Simulation summary

## nickelphosphide (trinickel phosphide)
DFT (r2SCAN) results
rms Fermi velocity: 2.35 10⁵ m/s

## tetragonal pentatungsten trisilicide (W₅Si₃) (space group I4/mcm)
DFT (r2SCAN) results
rms Fermi velocity: 4.02 10⁵ m/s

## Sc3BC (space group R-3m)
DFT (r2SCAN) results
rms Fermi velocity: 2.82 10⁵ m/s
middle plasma frequency divided by the lowest: 5.1

## L12 Fe3Ni (space group Pm-3m)
DFT (r2SCAN) results
rms Fermi velocity: 4.89 10⁵ m/s
difference in squared plasma frequency (majority spin minus minority spin): 28.8 eV²

## Sn3Sb5 (space group P-3m1)
DFT (r2SCAN) results
rms Fermi velocity: 6.13 10⁵ m/s
middle plasma frequency divided by the lowest: 1.6

## rhombohedral NaCu₄As₂ (space group R3̄m)
DFT (r2SCAN) results
rms Fermi velocity: 6.26 10⁵ m/s
middle plasma frequency divided by the lowest: 7.4

## Sr3Hg6Cd5Te2 (space group R-3m)
r²SCAN+rVV10 results
rms Fermi velocity: 7.93 10⁵ m/s
electron mean free path–resistivity product λρ_0: 26.8 10⁻¹⁶ Ω m²
resistivity × electron MFP, best axis: 18.0 10⁻¹⁶ Ω m²
highest Drude plasma frequency along any direction: 4.86 eV
ħω_p,max − ħω_p,min: 4.31 eV

## D022 TaAl3 (space group I4/mmm)
DFT (r2SCAN) results
rms Fermi velocity: 3.41 10⁵ m/s

## hexagonal BaW₃P₃ (space group P6₃/m)
DFT (r2SCAN) results
rms Fermi velocity: 2.02 10⁵ m/s

## YAlC (space group Cmcm)
DFT (r2SCAN) results
rms Fermi velocity: 6.13 10⁵ m/s

## Zr11Ga5 (space group Amm2)
DFT (r2SCAN) results
rms Fermi velocity: 1.68 10⁵ m/s

## orthorhombic HfNbSb (space group Pnma)
DFT (r2SCAN) results
rms Fermi velocity: 4.07 10⁵ m/s

## trigonal KBaPt₂P₂ (space group P3̄m1)
DFT (r2SCAN) results
rms Fermi velocity: 6.60 10⁵ m/s
middle plasma frequency divided by the lowest: 12.1

## orthorhombic Y₃Ge₄ (space group Cmcm)
DFT (r2SCAN) results
rms Fermi velocity: 5.38 10⁵ m/s

## Heusler Ni₂ZnGe
DFT (r2SCAN) results
rms Fermi velocity: 7.02 10⁵ m/s

## orthorhombic MnCoAs (space group Pnma)
DFT (r2SCAN) results
rms Fermi velocity: 1.89 10⁵ m/s
difference in squared plasma frequency (majority spin minus minority spin): 0.2 eV²